DFT results

atomic N on the Al-terminated θ-CuAl2(001) surface, N coverage 1.4 atoms/nm², lowest-energy site by rev-vdW-DF2 (remark: this method missed its lab check on pure metals) => adsorption energy of N relative to gas-phase NH3 − 3/2 H2 (negative = exothermic) -0.57 eV
AlMe2Cl adsorbed on Ge(100)-(2×1), with one SH and one H on each dimer, and every SH on the same side of the row, molecularly adsorbed at 0.78 per nm² by HSE06-D3//r²SCAN+rVV10 (remark: not checked against measurements) => adsorption energy relative to ½ [AlMe2Cl]2 -0.42 eV
AlCl3 adsorbed on hydroxylated monoclinic HfO2(-111), with 2.3 terminal OH and 2.3 bridging OH per nm², coverage 0.76 per nm², intact by r²SCAN+rVV10 (remark: not checked against measurements) => E_ad referenced to 0.5 Al2Cl6 -2.71 eV
one HF molecule on free-standing monolayer h-BN with a divacancy by rev-vdW-DF2 on r²SCAN+rVV10 geometries (remark: r2SCAN+rVV10 missed its lab check on the few such cases measured; the molecule can also react with the sheet) => physisorption energy (negative if bound) -0.320 eV
AlMe2Cl adsorbed on bare diamond(100), with symmetric dimers (2×1), coverage 0.99 per nm², intact by r²SCAN+rVV10 (remark: this method missed its lab check; partly dissociated, with a bond stretched by over 18%; at best metastable, as a reacted form is lower in r2SCAN+rVV10) => adsorption energy relative to ½ [AlMe2Cl]2 -1.01 eV
AlMe2Cl adsorbed on AlN(0001), with three F for every four top Al atoms, coverage 1.00 per nm², intact by ωB97M-V//r²SCAN+rVV10 (remark: not checked against measurements; the slab has an unscreened polarization field; at best metastable, as a reacted form is lower in r2SCAN+rVV10; a bond of the surface opens) => adsorption energy relative to ½ [AlMe2Cl]2 -2.50 eV
AlCl3 adsorbed on α-cristobalite SiO2(101) with 4.9 single silanols per nm², coverage 0.61 per nm², intact by HSE06-D3//r²SCAN+rVV10 (remark: the same calculation in r2SCAN+rVV10 missed its lab check) => E_ad referenced to 0.5 Al2Cl6 -1.05 eV
one H2 molecule on free-standing pristine monolayer 1H-TaS2 by rev-vdW-DF2 (remark: r2SCAN+rVV10 missed its lab check on the few such cases measured; the molecule can also react with the sheet) => physisorption energy (negative if bound) -0.050 eV
AlMe3 adsorbed on hydroxylated rutile SnO2(110), with 4.7 terminal OH and 4.7 bridging OH per nm², molecularly adsorbed at 0.78 per nm² by HSE06-D3//r²SCAN+rVV10 (remark: not checked against measurements; depends on the slab's thickness; at best metastable, as a reacted form is lower in r2SCAN+rVV10) => binding energy relative to ½ Al2Me6(g) (negative = more stable than the free dimer) -0.84 eV
AlMe3 adsorbed on bare α-MoO3(010), molecularly adsorbed at 0.77 per nm² by RPBE-D3//r²SCAN+rVV10 (remark: not checked against measurements; the gap nearly closes, so it's sensitive to the cell and method; at best metastable, as a reacted form is lower in r2SCAN+rVV10) => binding energy relative to ½ Al2Me6(g) (negative = more stable than the free dimer) -0.30 eV
AlCl3/Si(111):OH, with each top-layer Si bonded to a single OH, molecularly adsorbed at 0.87 per nm² by HSE06-D3//r²SCAN+rVV10 (remark: not checked against measurements; an idealized termination) => E_ad referenced to 0.5 Al2Cl6 -1.27 eV
one Kr atom on free-standing monolayer h-BN with a triangular nine-atom hole (six B and three N) whose 9 rim atoms each carry one H by HSE06-D3(BJ) on r²SCAN+rVV10 geometries (remark: r2SCAN+rVV10 missed its lab check on the few such cases measured) => physisorption energy (negative if bound) -0.172 eV
AlMe2Cl adsorbed on GaN(10-10), with one F on each top Ga and one H on each top N, molecularly adsorbed at 1.01 per nm² by r²SCAN+rVV10 (remark: not checked against measurements; at best metastable, as a reacted form is lower in r2SCAN+rVV10) => adsorption energy relative to ½ [AlMe2Cl]2 -0.69 eV
H-covered InP(001)-2×2, reaction As2(g) → As2* (adsorption of a growth species), one hydrogen atom per dimer, 1.39 nm² surface cell by RPBE//r²SCAN+rVV10 (remark: not checked against measurements) => reaction energy for adsorption (negative if exothermic) -0.20 eV
AlCl3 adsorbed on amorphous Al2O3 with 7.2 OH per nm², coverage 0.90 per nm², intact by RPBE-D3//r²SCAN+rVV10 (remark: not checked against measurements; one small patch, and a learned potential made the glass; the surface is metastable, as it has a lower form; a bond of the surface opens) => E_ad referenced to 0.5 Al2Cl6 -1.75 eV
AlCl3 on clean tetragonal SrTiO3(001) with an outermost TiO2 layer, molecularly adsorbed at 0.83 per nm² by RPBE-D3//r²SCAN+rVV10 (remark: not checked against measurements; partly dissociated, with a bond stretched by over 18%; the real surface's reconstruction is left out) => E_ad referenced to 0.5 Al2Cl6 -2.74 eV
clean GaAs(001) with the c(4×4)β reconstruction, reaction P2(g) → P2* (adsorption of a growth species), 1.28 nm² supercell by ωB97M-V//r²SCAN+rVV10 (remark: not checked against measurements; a bond of the slab itself opens; includes a rearrangement of the surface) => reaction energy for adsorption (negative if exothermic) -0.27 eV
atomic O on the Al/Sc-terminated Al3Sc(111) surface, 1.1 O atoms/nm², most stable site by r²SCAN+rVV10 on rescaled rev-vdW-DF2 geometries (remark: the same calculation in rev-vdW-DF2 missed its lab check on pure metals) => oxygen chemisorption energy (gas reference: H2O minus H2, exothermic negative) -2.36 eV
surface-bound atomic nitrogen on rhodium (110), N coverage 1.6 atoms/nm², lowest-energy site by BEEF-vdW on rescaled rev-vdW-DF2 geometries (remark: the same calculation in rev-vdW-DF2 missed its lab check on pure metals) => adsorption energy of N relative to gas-phase NH3 − 3/2 H2 (negative = exothermic) 0.76 eV
AlMe2Cl adsorbed on bare rutile TiO2(110), molecularly adsorbed at 0.87 per nm² by HSE06-D3//r²SCAN+rVV10 (remark: not checked against measurements; depends on the slab's thickness) => adsorption energy relative to ½ [AlMe2Cl]2 -1.57 eV
atomic H adsorbate on the NiSi (111) facet terminated by both Ni and Si, axes b < a < c, 1.3 H atoms/nm², most stable site by RPBE on rescaled rev-vdW-DF2 geometries (remark: the same calculation in rev-vdW-DF2 missed its lab check on pure metals) => ΔE_ads for ½ H2(g) + * → H* (negative if exothermic) -0.54 eV
AlCl3 adsorbed on amorphous Si3N4 with 4.3 NH2 and 4.3 NH per nm², coverage 0.86 per nm², intact by rev-vdW-DF2//r²SCAN+rVV10 (remark: not checked against measurements; one small patch, and a learned potential made the glass; the surface is metastable, as it has a lower form) => E_ad referenced to 0.5 Al2Cl6 -1.71 eV
AlCl3/(2×1)-O/Mo(110) with half a monolayer of threefold-site O, molecularly adsorbed at 0.89 per nm² by rev-vdW-DF2 (remark: not checked against measurements; at best metastable, as a reacted form is lower in r2SCAN+rVV10) => E_ad referenced to 0.5 Al2Cl6 -1.31 eV
AlMe2Cl on the clean (0001) surface of ruthenium, molecularly adsorbed at 0.99 per nm² by rev-vdW-DF2 (remark: the same calculation in r2SCAN+rVV10 missed its lab check; at best metastable, as a reacted form is lower in r2SCAN+rVV10) => adsorption energy relative to ½ [AlMe2Cl]2 -1.23 eV
AlMe2Cl on clean ZrN(100), molecularly adsorbed at 0.73 per nm² by r²SCAN+rVV10 (remark: this method missed its lab check) => adsorption energy relative to ½ [AlMe2Cl]2 -2.20 eV
atomic phosphorus adsorbed on the silicon-terminated (111) surface of CoSi2, P coverage 2.0 atoms/nm², lowest-energy site by RPBE on rescaled rev-vdW-DF2 geometries (remark: the same calculation in rev-vdW-DF2 missed its lab check on pure metals; the thin clean slab is slightly more stable with its upper planes slid) => adsorption energy of P relative to gas-phase PH3 − 3/2 H2 (negative = exothermic) -0.24 eV
AlMe2Cl adsorbed on hydroxylated monoclinic ZrO2(001), with 7.5 bridging OH per nm², coverage 0.93 per nm², intact by r²SCAN+rVV10 (remark: not checked against measurements) => adsorption energy relative to ½ [AlMe2Cl]2 -1.50 eV
AlCl3 on an amorphous Ta2O5 film surface with [OH] = 4.7 nm⁻², molecularly adsorbed at 0.79 per nm² by rev-vdW-DF2//r²SCAN+rVV10 (remark: not checked against measurements; partly dissociated, with a bond stretched by over 18%; one small patch, and a learned potential made the glass; the surface is metastable, as it has a lower form) => E_ad referenced to 0.5 Al2Cl6 -1.65 eV
one Ne atom on free-standing pristine monolayer 1T-HfS2 by RPBE-D3(0) on r²SCAN+rVV10 geometries (remark: r2SCAN+rVV10 missed its lab check on the few such cases measured) => physisorption energy (negative if bound) -0.038 eV
AlMe2Cl adsorbed on fluorinated β-Ga2O3(010), with 2.9 terminal F and 8.7 bridging F per nm², molecularly adsorbed at 0.73 per nm² by ωB97M-V//r²SCAN+rVV10 (remark: not checked against measurements; the surface is metastable, as it has a lower form; at best metastable, as a reacted form is lower in r2SCAN+rVV10) => adsorption energy relative to ½ [AlMe2Cl]2 -1.65 eV
AlMe2Cl adsorbed on 4H-SiC(0001), with one OH on each top Si atom, molecularly adsorbed at 1.02 per nm² by ωB97M-V//r²SCAN+rVV10 (remark: not checked against measurements; an idealized termination) => adsorption energy relative to ½ [AlMe2Cl]2 -0.32 eV
AlMe3 adsorbed on bare TiC(100), coverage 0.82 per nm², intact by r²SCAN+rVV10 (remark: this method missed its lab check) => binding energy relative to ½ Al2Me6(g) (negative = more stable than the free dimer) -1.36 eV